Simulation summary

We ran r2SCAN on ZrCuSiAs-type ZnLaAsO (temperature: 300) and found that its lattice thermal conductivity in its best direction at 300 K by the Boltzmann equation in r2SCAN is 7.35 W/(m K), its mean lattice thermal conductivity with one isotope of each element at 300 K by the Boltzmann equation in r2SCAN is 5.96 W/(m K), its share of the heat-carrying phonons' scattering that is by four-phonon collisions at 300 K by the Boltzmann equation in r2SCAN is 6.8 %, its free path beyond which half of the heat is carried at 300 K by the Boltzmann equation in r2SCAN is 19.9 nm, its lattice thermal conductivity along a at 300 K by the Boltzmann equation in r2SCAN is 7.35 W/(m K) and its lattice thermal conductivity along b at 300 K by the Boltzmann equation in r2SCAN is 7.35 W/(m K).
We ran r2SCAN+rVV10 on Ag3Cd3Ga11Te20 (space group R3) (temperature: 300) and found that its lattice thermal conductivity in its best direction at 300 K by the Boltzmann equation in r2SCAN is 0.24 W/(m K), its mean lattice thermal conductivity with one isotope of each element at 300 K by the Boltzmann equation in r2SCAN is 0.20 W/(m K), its share of the heat-carrying phonons' scattering that is by four-phonon collisions at 300 K by the Boltzmann equation in r2SCAN is 29.9 %, its free path beyond which half of the heat is carried at 300 K by the Boltzmann equation in r2SCAN is 8.0 nm, its lattice thermal conductivity along a at 300 K by the Boltzmann equation in r2SCAN is 0.18 W/(m K) and its lattice thermal conductivity along b at 300 K by the Boltzmann equation in r2SCAN is 0.18 W/(m K).
When Al<sub>2</sub>MgSiN<sub>4</sub> (space group I-42m) (temperature: 300, grain: 20) is calculated with r2SCAN, the lattice thermal conductivity in its best direction at 300 K by the Boltzmann equation in r2SCAN is 125.85 W/(m K), the mean lattice thermal conductivity with one isotope of each element at 300 K by the Boltzmann equation in r2SCAN is 131.70 W/(m K), the share of the heat-carrying phonons' scattering that is by four-phonon collisions at 300 K by the Boltzmann equation in r2SCAN is 1.8 %, the free path beyond which half of the heat is carried at 300 K by the Boltzmann equation in r2SCAN is 169.9 nm, the lattice thermal conductivity along a at 300 K by the Boltzmann equation in r2SCAN is 125.85 W/(m K) and the lattice thermal conductivity along b at 300 K by the Boltzmann equation in r2SCAN is 125.85 W/(m K).
When 2H-MoTe<sub>2</sub> (space group P6<sub>3</sub>/mmc) is calculated with r2SCAN+D4, the lattice thermal conductivity in its best direction at 300 K by the Boltzmann equation in r2SCAN is 26.61 W/(m K).
We ran r2SCAN+rVV10 on In3Ir5S12 (space group C2/c) (temperature: 300) and found that its lattice thermal conductivity in its best direction at 300 K by the Boltzmann equation in r2SCAN is 11.91 W/(m K), its mean lattice thermal conductivity with one isotope of each element at 300 K by the Boltzmann equation in r2SCAN is 11.35 W/(m K), its share of the heat-carrying phonons' scattering that is by four-phonon collisions at 300 K by the Boltzmann equation in r2SCAN is 3.5 %, its free path beyond which half of the heat is carried at 300 K by the Boltzmann equation in r2SCAN is 198.3 nm, its lattice thermal conductivity along a at 300 K by the Boltzmann equation in r2SCAN is 11.88 W/(m K) and its lattice thermal conductivity along b at 300 K by the Boltzmann equation in r2SCAN is 11.66 W/(m K).
When HfMgSe<sub>2</sub> (space group P6<sub>3</sub>/mmc) (temperature: 300) is calculated with r2SCAN+rVV10, the lattice thermal conductivity in its best direction at 300 K by the Boltzmann equation in r2SCAN is 10.57 W/(m K), the mean lattice thermal conductivity with one isotope of each element at 300 K by the Boltzmann equation in r2SCAN is 10.53 W/(m K), the share of the heat-carrying phonons' scattering that is by four-phonon collisions at 300 K by the Boltzmann equation in r2SCAN is 4.9 %, the free path beyond which half of the heat is carried at 300 K by the Boltzmann equation in r2SCAN is 48.1 nm, the lattice thermal conductivity along a at 300 K by the Boltzmann equation in r2SCAN is 9.75 W/(m K) and the lattice thermal conductivity along b at 300 K by the Boltzmann equation in r2SCAN is 9.75 W/(m K).
We ran r2SCAN on SrMgTe<sub>2</sub>O<sub>6</sub> (space group Pnma) (temperature: 300) and found that its lattice thermal conductivity in its best direction at 300 K by the Boltzmann equation in r2SCAN is 1.40 W/(m K), its mean lattice thermal conductivity with one isotope of each element at 300 K by the Boltzmann equation in r2SCAN is 0.95 W/(m K), its share of the heat-carrying phonons' scattering that is by four-phonon collisions at 300 K by the Boltzmann equation in r2SCAN is 29.0 %, its free path beyond which half of the heat is carried at 300 K by the Boltzmann equation in r2SCAN is 2.1 nm, its lattice thermal conductivity along a at 300 K by the Boltzmann equation in r2SCAN is 0.77 W/(m K) and its lattice thermal conductivity along b at 300 K by the Boltzmann equation in r2SCAN is 1.40 W/(m K).
When BeMg<sub>2</sub>TeSe<sub>2</sub> (space group P3m1) (temperature: 300) is calculated with r2SCAN+rVV10, the lattice thermal conductivity in its best direction at 300 K by the Boltzmann equation in r2SCAN is 21.16 W/(m K), the mean lattice thermal conductivity with one isotope of each element at 300 K by the Boltzmann equation in r2SCAN is 20.91 W/(m K), the share of the heat-carrying phonons' scattering that is by four-phonon collisions at 300 K by the Boltzmann equation in r2SCAN is 13.6 %, the free path beyond which half of the heat is carried at 300 K by the Boltzmann equation in r2SCAN is 74.2 nm, the lattice thermal conductivity along a at 300 K by the Boltzmann equation in r2SCAN is 21.16 W/(m K) and the lattice thermal conductivity along b at 300 K by the Boltzmann equation in r2SCAN is 21.16 W/(m K).
We ran r2SCAN+rVV10 on 2H-LiTaSe2 (space group P63/mmc) (temperature: 300) and found that its lattice thermal conductivity in its best direction at 300 K by the Boltzmann equation in r2SCAN is 13.11 W/(m K), its mean lattice thermal conductivity with one isotope of each element at 300 K by the Boltzmann equation in r2SCAN is 10.42 W/(m K), its share of the heat-carrying phonons' scattering that is by four-phonon collisions at 300 K by the Boltzmann equation in r2SCAN is 7.7 %, its free path beyond which half of the heat is carried at 300 K by the Boltzmann equation in r2SCAN is 36.5 nm, its lattice thermal conductivity along a at 300 K by the Boltzmann equation in r2SCAN is 13.11 W/(m K) and its lattice thermal conductivity along b at 300 K by the Boltzmann equation in r2SCAN is 13.11 W/(m K).
When 3C-GeC (temperature: 300) is calculated with r2SCAN+rVV10, the lattice thermal conductivity in its best direction at 300 K by the Boltzmann equation in r2SCAN is 275.27 W/(m K), the mean lattice thermal conductivity with one isotope of each element at 300 K by the Boltzmann equation in r2SCAN is 1120.81 W/(m K), the share of the heat-carrying phonons' scattering that is by four-phonon collisions at 300 K by the Boltzmann equation in r2SCAN is 2.0 %, the free path beyond which half of the heat is carried at 300 K by the Boltzmann equation in r2SCAN is 373.8 nm, the lattice thermal conductivity along a at 300 K by the Boltzmann equation in r2SCAN is 275.27 W/(m K) and the lattice thermal conductivity along b at 300 K by the Boltzmann equation in r2SCAN is 275.27 W/(m K).
We ran r2SCAN+rVV10 on SnF<sub>4</sub> (space group I4/mmm) and found that its lattice thermal conductivity in its best direction at 300 K by the Boltzmann equation in r2SCAN is 8.03 W/(m K).
We ran r2SCAN on Pt<sub>4</sub>BeS<sub>5</sub> (space group P-4m2) (temperature: 300) and found that its lattice thermal conductivity in its best direction at 300 K by the Boltzmann equation in r2SCAN is 57.09 W/(m K), its mean lattice thermal conductivity with one isotope of each element at 300 K by the Boltzmann equation in r2SCAN is 44.97 W/(m K), its share of the heat-carrying phonons' scattering that is by four-phonon collisions at 300 K by the Boltzmann equation in r2SCAN is 7.0 %, its free path beyond which half of the heat is carried at 300 K by the Boltzmann equation in r2SCAN is 145.5 nm, its lattice thermal conductivity along a at 300 K by the Boltzmann equation in r2SCAN is 57.09 W/(m K) and its lattice thermal conductivity along b at 300 K by the Boltzmann equation in r2SCAN is 57.09 W/(m K).
We ran r2SCAN+rVV10 on Zn<sub>3</sub>CdSb<sub>8</sub> (space group P2<sub>1</sub>) (temperature: 300) and found that its lattice thermal conductivity in its best direction at 300 K by the Boltzmann equation in r2SCAN is 4.62 W/(m K), its mean lattice thermal conductivity with one isotope of each element at 300 K by the Boltzmann equation in r2SCAN is 4.35 W/(m K), its share of the heat-carrying phonons' scattering that is by four-phonon collisions at 300 K by the Boltzmann equation in r2SCAN is 9.9 %, its free path beyond which half of the heat is carried at 300 K by the Boltzmann equation in r2SCAN is 224.2 nm, its lattice thermal conductivity along a at 300 K by the Boltzmann equation in r2SCAN is 4.62 W/(m K) and its lattice thermal conductivity along b at 300 K by the Boltzmann equation in r2SCAN is 4.60 W/(m K).
When zinc-blende BePo (temperature: 300) is calculated with r2SCAN, the lattice thermal conductivity in its best direction at 300 K by the Boltzmann equation in r2SCAN is 49.21 W/(m K), the mean lattice thermal conductivity with one isotope of each element at 300 K by the Boltzmann equation in r2SCAN is 49.21 W/(m K), the share of the heat-carrying phonons' scattering that is by four-phonon collisions at 300 K by the Boltzmann equation in r2SCAN is 11.9 %, the free path beyond which half of the heat is carried at 300 K by the Boltzmann equation in r2SCAN is 152.5 nm, the lattice thermal conductivity along a at 300 K by the Boltzmann equation in r2SCAN is 49.21 W/(m K) and the lattice thermal conductivity along b at 300 K by the Boltzmann equation in r2SCAN is 49.21 W/(m K).
We ran r2SCAN on ZnCd<sub>2</sub>HgSb<sub>4</sub> (space group I2<sub>1</sub>2<sub>1</sub>2<sub>1</sub>) and found that its lattice thermal conductivity in its best direction at 300 K by the Boltzmann equation in r2SCAN is 1.48 W/(m K).
When Ca2TeSe (space group R-3m) (temperature: 300, grain: 20) is calculated with r2SCAN+rVV10, the lattice thermal conductivity in its best direction at 300 K by the Boltzmann equation in r2SCAN is 7.18 W/(m K), the mean lattice thermal conductivity with one isotope of each element at 300 K by the Boltzmann equation in r2SCAN is 7.18 W/(m K), the share of the heat-carrying phonons' scattering that is by four-phonon collisions at 300 K by the Boltzmann equation in r2SCAN is 9.0 %, the free path beyond which half of the heat is carried at 300 K by the Boltzmann equation in r2SCAN is 34.6 nm, the lattice thermal conductivity along a at 300 K by the Boltzmann equation in r2SCAN is 6.63 W/(m K) and the lattice thermal conductivity along b at 300 K by the Boltzmann equation in r2SCAN is 6.63 W/(m K).